Simulation summary

r2SCAN+U+rVV10 gives beta-V2O5 (space group P21/m) a net magnetic moment μ of 0.00 μB/atom.
r2SCAN+U gives CrMoO3 (space group P2/c) a theoretical band gap Eg of 1.89 eV.
diffusion Monte Carlo on cohesion (with LDA's fixed nodes, against r2SCAN) predicts that chair graphane (CH) has a cohesive energy correction ΔE_coh from diffusion quantum Monte Carlo of 0.06 eV/atom.
DFT-r2SCAN predicts that VMnIn2 (space group P4/mmm) has a ΔEf of -0.02 eV/atom.
r2SCAN+U predicts that VAsO3 (space group Pnma) has a bulk modulus B0 of 156 GPa.
r2SCAN+U predicts that GaAlV4O8 (space group I-4m2) has a D_calc of 4.94 g/cm3 and a decomposition energy ΔEd (compound minus competing phases) of -4 meV/atom.
r2SCAN+rVV10 gives GeV2S7 (space group P-1) a mean atomic volume of 21.4 Å³/atom.
DFT-r2SCAN predicts that V4Si (space group R32) has a mean atomic volume of 12.9 Å³/atom.
DFT-r2SCAN gives TiTa2AgZnSn2Ge (space group P4) a D_calc of 9.95 g/cm3, a decomposition energy ΔEd (compound minus competing phases) of 105 meV/atom, a cohesive energy per atom of 4.58 eV/atom and a DOS(EF) of 0.36 per eV per atom.
DFT-r2SCAN gives a (102)-oriented surface of Li4SrLa3V6O18 (space group P4/mmm) a surface formation energy of 1.26 J m-2.
DFT-r2SCAN gives Ba2CuTe3 (space group C2/m) a D_calc of 5.07 g/cm3, a decomposition energy ΔEd (compound minus competing phases) of 106 meV/atom and a cohesive energy per atom of 3.80 eV/atom.
DFT-HSE06 gives Ca2PbTe3 (space group P4/nmm) a theoretical smallest direct gap of 1.67 eV.
r2SCAN+rVV10 gives BiAs (space group R-3m) a mean atomic volume of 28.7 Å³/atom.
DFT-r2SCAN gives WFeSi2 (space group P4/nmm) a net magnetic moment μ of 0.00 μB/atom.
DFT-r2SCAN predicts that Ti6Mn5Ir (space group Immm) has a ΔEf of -0.31 eV/atom.
r2SCAN+rVV10 gives ScNbF7 (space group Imm2) a theoretical band gap Eg of 1.80 eV.
DFT-r2SCAN gives CdBeO2 (space group Pna21) a ΔEf of -2.03 eV/atom.
r2SCAN+U gives NaV4O8 (space group I-4) (element: Na) an average deinsertion voltage Vav (100% of Na removed) of 2.84 V.
r2SCAN+rVV10 gives a (100)-oriented surface of AgCuI2 (space group I-42d) a surface formation energy of 0.24 J m-2.
DFT-r2SCAN gives Co2NiCu5 (space group R-3m) (remark: the magnetic order is undecided) a net magnetic moment μ of 0.54 μB/atom.
DFT-r2SCAN gives Al3NbO6 (space group Cmcm) (no spin) a mean atomic volume of 9.9 Å³/atom.
DFT-r2SCAN gives Al7C (space group P21/c) a net magnetic moment μ of 0.00 μB/atom.
DFT-r2SCAN gives Mn3TiN3 (space group P4/mmm) a highest magnetic moment on any atom of 3.45 μ_B, a net magnetization of 0.63 T, a magnitude of the spin polarization at the Fermi level of 0.00 % and an E(lowest non-FM order) − E(FM) of -117 meV per magnetic atom.
r2SCAN+U predicts that Ni3VO4(AsO4) (space group C2/m) has a highest magnetic moment on any atom of 1.70 μ_B, a net magnetization of 0.00 T and an E(lowest non-FM order) − E(FM) of -3 meV per magnetic atom.
DFT-r2SCAN predicts that Ba2MoSnAs4 (space group P21) (remark: the magnetic order is undecided) has a net magnetic moment μ of 0.22 μB/atom.
DFT-r2SCAN predicts that Co2TiS4 (space group P-3m1) has a net magnetic moment μ of 0.00 μB/atom.
r2SCAN+U gives Gd3TiO6 (space group Cmc21) a ΔEf of -3.60 eV/atom.
DFT-r2SCAN gives Be3P2 (space group P42/nmc) a D_calc of 2.24 g/cm3, a decomposition energy ΔEd (compound minus competing phases) of -91 meV/atom and a cohesive energy per atom of 3.96 eV/atom. In experiments on Be3P2 (cubic, anti-Mn2O3 type, Ia-3), the density is 2.25 g/cm³ (298 K).
QSGW gives LiGaS2 (space group Pna21) a theoretical band gap Eg of 5.55 eV. Experimentally, LiGaS2 (Pna21) has a band gap of 4.15 eV.
r2SCAN+rVV10 gives Zn3AlAs3 (space group C2221) a mean atomic volume of 20.5 Å³/atom.
a learned potential, at 300 K with vibrations, on a structure that the potential relaxed and DFT didn't gives LiBeTiF7 (space group P213) a mean atomic volume at T = 300 K from a machine-learned force field with lattice vibrations of 14.25 Å³/atom.
DFT-HSE06 predicts that Sr2FeRuO6 (space group Fm-3m) has a theoretical smallest direct gap of 2.37 eV.